Simulation summary

PBE gives bcc antimony a DOS(E_F) of 0.625 states/eV per atom and an average band velocity magnitude at E_F of 13.92 10⁵ m/s.
AM05 predicts that Sn4CuAu3 (P-3m1) (-1% biaxial strain in the (0001) plane) has a DOS(E_F) of 0.336 states/eV per atom, a strain energy E_s of 1.787 meV/atom and an average in-plane stress (tensile positive) of -1.573 GPa.
r2SCAN gives In2CO (P3m1, trigonal) a DOS(E_F) of 0.181 states/eV per atom and an average band velocity magnitude at E_F of 4.306 10⁵ m/s.
vdW-DF gives HgGeN2 (P-6m2, hexagonal) (remark: doubtful) a DOS(E_F) of 0.813 states/eV per atom and an average band velocity magnitude at E_F of 2.670 10⁵ m/s.